Calculated properties

* CoPd (Pmma), +1.5% biaxial strain in the (001) plane: SevenNet-l3i5 (machine-learned potential) energy relative to the unstrained cell 4.439 meV/atom, mean in-plane stress, positive in tension 3.465 GPa